DFT results

- Rb3Ac2BiS6 (C2/m, No. 12), substitutional N on the S site (NS), Wyckoff position 8j (0.23, 0.34, 0.71), chemical potential limit giving the lowest defect formation energy: r2SCAN+rVV10 with HSE06 band edges formation energy with Fermi level at valence band top (charge +3) 1.56 eV, formation energy with Fermi level at valence band top (charge +2) 2.13 eV, formation energy with Fermi level at valence band top (charge 0) 3.83 eV, formation energy with Fermi level at valence band top (charge -1) 4.76 eV
- NaFe(SO4)F·2H2O (P21/m), (101) surface, ending in 2 H over 2 H, 2 O, O and NaS: r2SCAN+U empty surface states below conduction bottom 0.10 eV, tensile surface stress averaged over directions 0.3 N/m
- Y4Zr3O12 (P-1), self-trapped electron: r2SCAN trapping energy 0.49 eV, level below conduction band 1.52 eV, distortion energy 1.03 eV
- silicon carbide (SiC) (P6_3mc, No. 186), substitutional As on the Si site (AsSi), 2b site at fractional coordinates 1/3, 2/3, 0.31, optimal growth conditions for forming this defect: r2SCAN with HSE06 band edges (remark: further charges may be stable) formation energy with Fermi level in mid gap 1.55 eV
- cubic Y2O3 (Ia-3), F on O's site next to Ge on Y's site: HSE06 (remark: some electrons of F_O–Ge_Y(-4) may be the host's own; the host may rearrange around F_O–Ge_Y(-4)) transition level above valence band (-2/-4) 5.50 eV, transition level below conduction band (-2/-4) 0.16 eV
- ordered GaSb0.125As0.875 (F-43m, No. 216), substitutional Mg on the Ga site (MgGa), 16e Wyckoff site, (x, y, z) = (0.62, 0.62, 0.62): DD-RSH-CAM transition level above valence band (0/-1) 0.03 eV, transition level below conduction band (0/-1) 0.99 eV
- Zn0.875Mg0.125TiO3 (R-3, No. 148), chemically disordered alloy: HSE06 gaps to the conduction edge at other points (near k = (0.13, 0.11, 0.35)) 5.03 eV
- plutonium monosilicide (PuSi) (Pnma, No. 62), (001) surface plane, PuSi-terminated, with PuSi beneath: r2SCAN work function 3.46 eV
- Sr4SbAsO (I4mm, No. 107), Sr vacancy (VSr), 4b lattice site, (x, y, z) = (0, 0.5, 0.16), growth limit where this defect forms most easily: r2SCAN+rVV10 with HSE06 band edges (remark: further charges may be stable) formation energy with Fermi level in mid gap 0.97 eV
- Y3Al5O12, C migration by the interstitial mechanism, garnet, charge -2: r2SCAN (remark: this method missed its lab check) migration barrier (in all three dimensions) 1.34 eV
- m-zirconia, Al–Y defect pair (AlZr–YZr): HSE06 binding energy (positive if they attract) (Fermi level at mid-gap) 0.09 eV, binding energy (positive if they attract) (Fermi level at the conduction band's bottom) 0.09 eV
- Sr(SCN)2 (C2/c), (001) surface, ending in N over C: r2SCAN filled surface states above valence top 0.16 eV, tensile surface stress averaged over directions 0.4 N/m